## metal-insulator-metal stack of monoclinic (010) HfO₂ with (001) TiN electrodes, interstitial C (2.1 Å into the monoclinic HfO2(010) from the electrode's outer plane; nearest its centre are C at 0.0 Å, Ti at 1.9 Å and Hf at 2.1 Å) in a stack
PBEsol on r2SCAN geometries results
remark: atoms' shifts narrowly missed their lab check; one small model of the interface; the stack has a lower, rebuilt form; includes a wider rearrangement of the stack; atoms move off their sites
initial-state Ti 2p binding-energy shift caused by the defect (one atom 1.9 Å from the defect's centre): -0.10 eV
initial-state Hf 4f binding-energy shift caused by the defect (one atom 2.1 Å from the defect's centre, the lower in value of 2 sorts there): -0.65 eV
initial-state Hf 4f binding-energy shift caused by the defect (one atom 2.1 Å from the defect's centre, the higher in value of 2 sorts there): -0.08 eV
initial-state Hf 4f binding-energy shift caused by the defect (one atom 2.2 Å from the defect's centre): -0.48 eV
initial-state O 1s binding-energy shift caused by the defect (one atom 2.6 Å from the defect's centre): -1.39 eV
initial-state O 1s binding-energy shift caused by the defect (one atom 2.8 Å from the defect's centre, the lower in value of 2 sorts there): -0.33 eV